atom of fluorine bound to the aluminum-terminated (110) face of Al3Ta already covered with 2.9 iodine atoms per square nanometer, supercell area of 1.4 nm² / rev-vdW-DF2 / shortest bond from adsorbate F to surface Al 1.89 Å